Computed values

DFT (r2SCAN) predicts that La(SeO₃)₂ (space group C2/c) has an electrons per atom (filled shells, O 2p) of 4.8 and a band centre from the Fermi level (filled shells, O 2p) of -2.69 eV.

DFT (r2SCAN) predicts that Sc2MgZn (space group P4/mmm) has a formation energy of -0.22 eV per atom.